Formula & Case & Method & Remark & Lower end of the Rh–Rh bond-length range [Å] & Rh-Rh bond length (max) [Å] & Rh(surface)-C(adsorbate) bond distance [Å] & Rh(surface)-Hf(adsorbate) bond distance [Å] \\
\hline
pristine rhodium (111) substrate & surface Rh atom (bonded to 9 Rh, and to C and Hf of the adsorbate; 0.3 Å above the adsorbate-free surface's top heavy atom) beside intact adsorbed HfCp(NMe2)3, surface concentration Γ = 1.01 nm⁻² & r2SCAN+rVV10 & partly dissociated, with a bond stretched by over 18% & 2.65 & 2.83 & 2.18 & 2.62 \\